Computed values

orthorhombic CrO2Cl2 (space group No. 59) by PBE => calculated energy band gap 2.29 eV